Crystal	System	Functional	Remark	Activation energy E$_{a}$ (reference: reactants adsorbed separately) [eV]
the reaction CH2C(O)O* + O* → CHC(O)O* + OH* on Mo(321)	-	RPBE//rev-vdW-DF2	-	1.30
elementary step CCHO* + O* → CCO* + OH* on Ru(10-15)	-	r2SCAN+rVV10//rev-vdW-DF2	the same calculation in rev-vdW-DF2 missed its lab check	2.30
hydrogen abstraction from HCOOH* by acac*, yielding HCOO* and Hacac*, on Ir(111)	Hacac: acetylacetone (enol), acac: acetylacetonate	optB88-vdW//rev-vdW-DF2	the same calculation in rev-vdW-DF2 missed its lab check	0.04
reaction Rh(EtCp)* + O* → Rh(cyclo[C(CHCH3)CHCHCHCH])* + OH* on Rh(111)	-	RPBE//rev-vdW-DF2	the barrier may be too low, as DFT didn't follow the whole path	1.09
the reaction TiBr4* + Al* → TiBr3* + AlBr* on Al-terminated Al3Ti(110)	-	rev-vdW-DF2	this method missed its lab check; the program warned about an electronic state	0.56
elementary step WHOCl$_{3}$* + H* → WOCl$_{3}$* + H$_{2}$* on W(110)	-	rev-vdW-DF2	this method missed its lab check; the barrier may be far too high, as the path may not begin at the reactant's lowest pose; only an estimate, as no saddle converged	0.82